Relaxed structures from a DFT study of Si on Ga's site near the interface of amorphous Al2O3 on amorphous InGa3Zn2O8

They can include metastable forms and reference structures, such as a clean host or a free molecule. Learned potentials proposed many of the starting structures, and made any amorphous part.

A periodic cell (Al52Ga29In10O158SiZn20, charge +1), relaxed in HSE06:
270
Lattice="11 0 0 0 11 0 0 0 25.3497" pbc="T T T"
Ga 8.364 3.939 0.215
O 7.852 9.364 0.216
O 0.271 9.904 0.275
In 2.53 3.897 0.397
Zn 7.502 0.304 0.687
Zn 3.582 0.678 0.669
O 5.592 7.197 0.67
Ga 5.536 5.245 0.947
Ga 9.573 9.089 0.916
Ga 3.451 7.339 0.975
O 3.68 5.467 1.113
O 8.939 5.499 1.128
O 5.782 3.19 1.194
In 10.971 6.197 1.222
O 1.516 7.718 1.168
O 8.976 2.865 1.594
Zn 10.925 2.89 1.644
O 0.333 1.002 1.731
O 2.961 2.303 1.671
O 3.273 10.121 1.75
Zn 1.43 9.684 1.884
O 8.965 10.542 2.137
O 6.263 0.359 2.198
O 0.723 4.494 2.339
O 9.866 7.804 2.32
Ga 6.029 2.106 2.615
O 5.973 5.526 2.786
Zn 8.292 6.412 2.751
O 3.933 7.813 2.758
Ga 10.275 0.395 3.118
O 7.24 7.995 3.113
Zn 8.673 3.67 3.273
Ga 5.607 7.293 3.362
Ga 2.808 2.022 3.455
Ga 3.846 9.881 3.459
In 7.275 10.006 3.458
O 0.359 9.849 3.589
O 7.26 2.456 3.946
O 4.634 2.556 3.857
Zn 4.753 4.592 3.907
O 0.919 6.745 3.908
Ga 10.684 8.096 3.96
Ga 1.234 4.831 4.072
O 2.871 0.362 4.151
O 9.979 1.828 4.287
O 8.683 5.241 4.299
Zn 2.78 7.139 4.275
O 5.412 9.725 4.39
O 1.734 2.958 4.575
O 3.075 5.216 4.658
O 2.948 8.907 5.025
O 8.583 10.671 4.959
Zn 1.589 10.326 5.102
Ga 8.278 1.516 5.213
O 5.138 7.191 5.189
Ga 5.455 2.459 5.559
O 5.883 4.265 5.633
O 10.026 8.056 5.653
Zn 10.688 2.906 5.847
O 0.49 4.706 5.815
Ga 4.602 8.825 5.968
O 6.61 1.155 6.116
In 7.798 4.961 6.191
O 8.731 2.86 6.502
In 2.413 3.882 6.506
Zn 4.794 5.834 6.473
Zn 10.706 6.34 6.57
O 4.021 2.454 6.741
In 9.074 9.58 6.704
O 0.598 10.333 6.711
O 4.53 10.401 7.002
O 7.078 9.158 7.266
O 0.946 2.487 7.448
Ga 6.298 10.814 7.38
O 9.137 5.756 7.465
O 1.22 7.108 7.527
Zn 1.557 0.649 7.705
O 6.289 5.962 7.72
O 3.54 5.113 7.751
O 4.217 8.007 7.821
Ga 0.815 8.817 7.807
O 8.82 0.268 8.065
Ga 4.433 1.927 8.443
In 8.046 2.21 8.493
Zn 2.799 6.727 8.62
O 10.085 8.98 8.571
O 6.108 1.164 8.7
Ga 3.867 9.749 8.678
In 6.186 7.802 8.808
O 3.144 0.727 8.871
O 2.051 9.47 8.953
Ga 5.531 4.806 9.055
Ga 0.372 2.711 9.224
O 7.18 3.966 9.171
Zn 8.842 5.126 9.247
O 9.667 3.217 9.544
O 5.479 9.68 9.647
O 0.237 0.849 9.711
O 4.491 3.297 9.664
Ga 9.586 10.889 9.759
O 1.606 3.922 9.872
O 7.807 7.276 10.021
Ga 9.517 7.902 9.963
O 5.073 6.254 10.121
Zn 1.915 0.034 10.332
O 10.214 6.263 10.272
Zn 6.309 0.234 10.553
O 8.229 0.998 10.555
O 2.323 6.877 10.731
Ga 3.082 3.321 10.844
O 9.695 9.45 11.069
In 0.773 5.37 11.21
O 2.966 9.807 11.351
O 2.449 1.72 11.529
In 9.14 2.61 11.664
Zn 7.548 6.314 11.726
Ga 4.167 6.452 11.702
Ga 2.134 8.345 11.957
O 5.354 0.978 12.092
O 10.951 3.546 12.074
O 8.164 4.541 12.137
O 3.507 4.664 12.053
Zn 3.671 0.169 12.527
O 5.945 7.263 12.471
O 10.28 1.055 12.838
Ga 1.067 1.492 12.81
Ga 9.756 9.113 12.909
O 0.53 8.286 12.969
O 3.376 7.486 13.068
O 8.267 7.936 13.141
O 0.702 5.619 13.294
Ga 6.178 1.929 13.386
O 1.969 0.016 13.527
O 8.023 2.144 13.566
Si 6.682 8.219 13.593
O 5.994 3.721 13.68
Al 0.155 4.04 13.837
Al 7.856 4.11 13.823
Zn 4.126 4.203 13.777
O 6.521 9.829 13.802
O 1.373 2.768 14.034
Al 0.704 7.037 14.268
O 9.722 10.023 14.489
Ga 9.466 0.954 14.589
O 9.545 4.005 14.592
O 7.535 5.6 14.803
Al 3.659 7.516 14.889
O 4.251 5.777 15.029
O 5.994 7.639 15.026
O 5.515 1.342 15.067
O 3.438 9.32 15.119
Al 2.069 10.482 15.178
O 2.059 6.793 15.318
O 10.335 7.275 15.299
Al 6.467 10.82 15.277
O 3.341 3.466 15.492
Al 5.926 5.797 15.633
Al 1.497 2.511 15.813
Al 8.79 6.502 15.767
O 8.039 0.406 15.851
O 10.574 1.904 15.879
O 0.848 4.286 15.856
Al 2.537 5.119 15.868
O 2.354 0.979 16.041
Al 10.031 8.986 15.983
O 0.747 9.643 16.045
Al 4.832 2.703 16.151
O 8.373 8.231 16.183
Al 9.863 3.564 16.382
O 5.874 4.13 16.473
O 5.807 9.78 16.508
Al 6.715 8.243 16.782
Al 4.144 9.362 16.778
O 9.049 5.175 16.937
O 4.1 7.63 16.942
O 8.168 2.859 16.961
O 6.751 6.402 17.167
Al 7.391 4.4 17.369
Al 8.034 1.19 17.462
O 4.418 1.946 17.644
O 2.659 5.29 17.604
O 2.962 10.215 17.626
O 1.641 2.583 17.757
Al 1.228 9.629 17.786
Al 2.782 1.046 17.91
Al 2.949 6.963 18.125
O 10.311 9.124 18.104
O 10.423 3.482 18.189
O 1.508 7.96 18.233
O 6.631 0.59 18.341
O 9.472 0.814 18.425
Al 1.283 4.338 18.355
Al 0.023 1.813 18.516
O 6.939 8.529 18.513
O 1.001 0.23 18.57
O 0.222 5.741 18.578
Al 9.568 5.071 18.95
Al 7.35 6.821 18.957
Al 10.856 7.443 18.959
O 7.598 4.797 19.079
O 9.098 6.871 19.074
Al 5.248 1.54 19.199
Al 9.579 10.274 19.327
Al 6.469 10.024 19.483
O 4.764 9.363 19.573
O 3.496 0.951 19.65
O 3.573 6.785 19.743
O 6.071 2.899 20.126
O 1.978 4.256 20.069
O 6.057 6.438 20.11
O 0.572 1.916 20.23
O 8.1 10.155 20.219
Al 1.09 0.172 20.467
Al 6.229 4.69 20.534
O 5.791 0.453 20.627
Al 4.985 7.846 20.581
O 2.192 9.757 20.577
O 9.881 4.711 20.671
O 0.283 7.502 20.674
Al 3.871 10.479 20.655
Al 3.045 5.501 20.814
O 10.555 10.334 20.757
Al 1.398 3.04 21.243
O 4.461 4.586 21.378
O 6.356 8.716 21.425
Al 6.673 1.805 21.481
Al 0.145 5.832 21.535
Al 1.818 8.166 21.523
O 3.693 8.216 21.848
O 1.906 6.266 21.912
Al 7.733 9.62 21.87
O 8.347 2.357 21.965
O 7.277 4.875 22.028
Al 8.962 4.216 22.135
O 2.771 2.452 22.248
O 1.097 0.425 22.26
O 0.509 3.998 22.388
O 3.996 10.939 22.467
Al 4.223 3.377 22.65
Al 10.726 10.195 22.578
O 9.196 9.07 22.703
O 7.204 0.128 22.829
O 5.708 2.438 22.838
O 9.879 6.039 22.765
Al 2.567 0.827 23.036
O 0.912 8.845 23.027
Al 6.655 5.771 23.431
O 5.097 6.421 23.367
Al 8.541 1.393 23.464
Al 9.335 7.485 23.532
Al 4.284 7.924 23.457
Al 5.465 10.83 23.492
O 10.034 0.489 23.863
O 9.323 3.763 23.933
O 7.656 7.13 23.995
Al 0.089 3.975 24.061
O 5.486 9.151 24.066
O 4.112 3.48 24.408
O 2.968 8.039 24.623
O 2.15 0.552 24.687
Al 5.762 2.588 24.765
O 6.692 4.603 24.826
Al 1.132 8.405 24.772
O 5.176 0.853 24.9
O 7.578 1.916 24.863
O 0.969 5.154 25.008
O 10.342 7.718 24.977
Al 6.647 8.199 25.025
O 0.567 2.601 25.06
Al 0.441 0.758 25.215

A periodic cell (Al52Ga29In10O158SiZn20, net moment 1 μB), relaxed in HSE06:
270
Lattice="11 0 0 0 11 0 0 0 25.3497" pbc="T T T"
Ga 8.366 3.942 0.205
O 7.857 9.365 0.201
O 0.278 9.9 0.26
In 2.525 3.895 0.397
O 5.586 7.186 0.642
Zn 7.527 0.314 0.693
Zn 3.587 0.676 0.673
Ga 5.534 5.24 0.948
Ga 9.576 9.09 0.907
Ga 3.453 7.337 0.975
O 3.678 5.465 1.105
O 8.941 5.503 1.107
O 5.774 3.191 1.184
In 10.975 6.196 1.227
O 1.518 7.717 1.163
O 8.982 2.865 1.574
Zn 10.929 2.879 1.641
O 0.333 0.991 1.724
O 2.961 2.299 1.666
O 3.277 10.108 1.738
Zn 1.429 9.692 1.881
O 8.968 10.548 2.114
O 6.263 0.361 2.183
O 0.734 4.486 2.32
O 9.862 7.807 2.307
Ga 6.025 2.109 2.61
Zn 8.287 6.409 2.736
O 5.973 5.529 2.78
O 3.938 7.807 2.754
Ga 10.268 0.392 3.122
O 7.234 8 3.076
Zn 8.701 3.654 3.272
Ga 5.61 7.294 3.374
In 7.274 10.009 3.449
Ga 2.808 2.021 3.453
Ga 3.846 9.871 3.451
O 0.36 9.848 3.583
O 7.266 2.464 3.921
O 4.632 2.554 3.851
Zn 4.754 4.594 3.91
O 0.916 6.743 3.872
Ga 10.68 8.094 3.951
O 2.87 0.354 4.133
Ga 1.234 4.827 4.06
O 9.973 1.855 4.258
O 8.689 5.244 4.273
Zn 2.773 7.137 4.271
O 5.415 9.71 4.378
O 1.73 2.959 4.564
O 3.069 5.221 4.639
O 8.608 10.681 4.921
O 2.955 8.901 5.018
Zn 1.594 10.32 5.103
Ga 8.271 1.522 5.197
O 5.154 7.183 5.196
Ga 5.439 2.457 5.563
O 5.877 4.262 5.623
O 10.016 8.053 5.638
Zn 10.68 2.91 5.846
O 0.48 4.716 5.795
Ga 4.612 8.822 5.971
O 6.6 1.141 6.079
In 7.803 4.965 6.166
O 8.716 2.872 6.481
In 2.4 3.891 6.508
Zn 4.802 5.824 6.484
Zn 10.703 6.348 6.565
O 4.005 2.45 6.74
In 9.072 9.586 6.689
O 0.61 10.337 6.715
O 4.529 10.405 6.996
O 7.069 9.154 7.24
O 0.936 2.497 7.436
Ga 6.303 10.819 7.371
O 9.132 5.763 7.455
O 1.206 7.122 7.529
Zn 1.573 0.671 7.688
O 3.524 5.124 7.743
O 6.299 5.944 7.73
O 4.226 8.008 7.811
Ga 0.813 8.833 7.827
O 8.804 0.275 8.04
Ga 4.429 1.932 8.444
In 8.045 2.223 8.477
Zn 2.8 6.743 8.597
O 10.079 9.009 8.588
O 6.108 1.172 8.686
Ga 3.872 9.753 8.674
In 6.198 7.804 8.8
O 3.142 0.728 8.883
O 2.064 9.449 8.978
Ga 5.561 4.805 9.083
Ga 0.376 2.711 9.222
O 7.2 3.967 9.241
Zn 8.858 5.127 9.235
O 9.668 3.217 9.523
O 5.479 9.678 9.647
O 0.237 0.85 9.71
O 4.501 3.302 9.668
Ga 9.59 10.875 9.732
O 1.623 3.926 9.855
O 7.809 7.287 10.033
Ga 9.52 7.913 9.979
O 5.093 6.258 10.134
Zn 1.903 0.029 10.335
O 10.219 6.268 10.265
Zn 6.314 0.229 10.546
O 8.228 0.979 10.55
O 2.342 6.899 10.738
Ga 3.09 3.331 10.843
O 9.71 9.45 11.092
In 0.804 5.396 11.168
O 2.957 9.829 11.382
O 2.455 1.747 11.566
In 9.107 2.6 11.629
Zn 7.546 6.303 11.717
Ga 4.172 6.464 11.703
O 10.945 3.531 11.989
Ga 2.138 8.357 11.971
O 5.363 0.984 12.095
O 3.501 4.679 12.059
O 8.189 4.545 12.168
Zn 3.666 0.203 12.529
O 5.954 7.261 12.487
Ga 1.072 1.527 12.838
O 10.282 1.099 12.874
Ga 9.762 9.108 12.921
O 0.543 8.287 13.001
O 3.378 7.487 13.081
O 8.278 7.927 13.17
O 0.658 5.611 13.28
Ga 6.177 1.936 13.388
O 1.968 0.057 13.554
O 8.02 2.156 13.59
Si 6.694 8.216 13.604
O 5.994 3.728 13.692
Al 0.066 4.027 13.694
Al 7.858 4.102 13.842
Zn 4.128 4.217 13.777
O 6.529 9.825 13.812
O 1.298 2.837 14.083
Al 0.699 7.017 14.271
O 9.73 10.024 14.502
Ga 9.47 0.957 14.606
O 9.569 4.014 14.614
O 7.544 5.588 14.826
Al 3.648 7.508 14.896
O 4.261 5.779 15.045
O 6.011 7.636 15.04
O 5.518 1.343 15.074
O 3.423 9.316 15.123
Al 2.061 10.489 15.189
O 2.055 6.754 15.315
O 10.343 7.267 15.319
Al 6.472 10.823 15.279
O 3.344 3.463 15.489
Al 5.933 5.794 15.644
Al 8.795 6.499 15.783
O 8.043 0.402 15.861
O 10.573 1.898 15.915
Al 1.464 2.509 15.855
Al 2.565 5.106 15.907
Al 10.036 8.981 15.99
O 2.348 0.986 16.053
O 0.886 4.269 16.12
O 0.748 9.644 16.061
Al 4.832 2.7 16.155
O 8.38 8.228 16.197
Al 9.887 3.567 16.41
O 5.874 4.127 16.486
O 5.806 9.783 16.509
Al 6.715 8.242 16.782
Al 4.143 9.368 16.772
O 4.103 7.639 16.943
O 8.171 2.855 16.963
O 9.051 5.17 16.952
O 6.754 6.401 17.178
Al 7.395 4.392 17.376
Al 8.041 1.188 17.47
O 4.418 1.942 17.649
O 2.724 5.3 17.636
O 2.964 10.215 17.632
O 1.641 2.537 17.811
Al 1.231 9.622 17.8
Al 2.783 1.042 17.926
Al 2.968 6.973 18.142
O 10.312 9.11 18.115
O 10.401 3.463 18.226
O 1.517 7.954 18.239
O 6.633 0.586 18.341
Al 1.263 4.343 18.252
O 9.469 0.803 18.442
Al 0.023 1.804 18.549
O 6.94 8.529 18.513
O 0.99 0.207 18.597
O 0.213 5.743 18.558
Al 9.57 5.064 18.959
Al 7.35 6.821 18.961
Al 10.857 7.434 18.96
O 7.596 4.79 19.086
O 9.095 6.866 19.09
Al 5.249 1.533 19.203
Al 9.582 10.261 19.336
Al 6.472 10.027 19.479
O 4.774 9.357 19.586
O 3.506 0.937 19.658
O 3.579 6.802 19.763
O 1.953 4.265 20.036
O 6.073 2.893 20.122
O 6.058 6.436 20.112
O 8.099 10.139 20.223
O 0.559 1.894 20.263
Al 1.083 0.155 20.485
Al 6.227 4.686 20.529
O 5.804 0.449 20.628
Al 4.991 7.841 20.6
O 2.19 9.744 20.576
O 9.882 4.707 20.677
O 0.29 7.488 20.674
Al 3.867 10.463 20.665
Al 3.034 5.487 20.787
O 10.549 10.317 20.773
Al 1.399 3.053 21.219
O 4.452 4.574 21.356
O 6.36 8.699 21.449
Al 6.673 1.803 21.48
Al 0.155 5.819 21.539
Al 1.824 8.154 21.525
O 1.919 6.26 21.909
O 3.695 8.236 21.857
Al 7.733 9.613 21.877
O 8.346 2.353 21.96
O 7.274 4.871 22.025
Al 8.958 4.213 22.133
O 2.766 2.448 22.231
O 1.103 0.394 22.276
O 0.526 4.005 22.384
O 4 10.943 22.467
Al 4.216 3.376 22.639
Al 10.725 10.179 22.591
O 9.194 9.062 22.711
O 7.205 0.125 22.831
O 5.706 2.443 22.83
O 9.883 6.033 22.767
Al 2.57 0.831 23.036
O 0.909 8.823 23.027
O 5.095 6.416 23.332
Al 6.651 5.77 23.426
Al 8.541 1.391 23.462
Al 9.336 7.476 23.535
Al 4.288 7.921 23.46
Al 5.466 10.828 23.494
O 10.031 0.485 23.862
O 9.327 3.755 23.921
O 7.655 7.124 23.993
Al 0.092 3.975 24.054
O 5.486 9.15 24.071
O 4.104 3.481 24.396
O 2.97 8.031 24.621
O 2.156 0.559 24.688
Al 5.758 2.592 24.758
O 6.689 4.598 24.815
Al 1.135 8.395 24.772
O 5.17 0.86 24.89
O 7.574 1.917 24.855
O 0.968 5.157 25
O 10.344 7.713 24.975
Al 6.652 8.199 25.025
O 0.568 2.598 25.051
Al 0.445 0.756 25.212
